DFT results

With DFT-LDA, we obtain for CoNiCu10 (space group C2/m) (remark: doubtful: it includes the strain energy of another functional's geometry) an excess enthalpy over a mechanical mixture of C2/m NiCu5 and C2/m CoCu5 of -0.760 meV atom⁻¹.